compound & system & functional & remark & d(O–Zn) [angstrom] & d(O–Ga) [angstrom] & r(O_surf–C_ads) [angstrom] \\
\hline
amorphous InGaZnO4 surface with OH at an areal density of 6.9 nm⁻² & surface O atom (bonded to Zn and Ga, and to C of the adsorbate; 0.4 Å below the adsorbate-free surface's top heavy atom) beside intact adsorbed hexafluoroacetylacetone (enol), adsorbate coverage of 0.86 per nm² & r2SCAN+rVV10 & one small patch, and a learned potential made the glass; the surface is metastable, as it has a lower form; at best metastable, as a reacted form is lower; a bond of the surface opens & 1.95 & 2.03 & 1.42 \\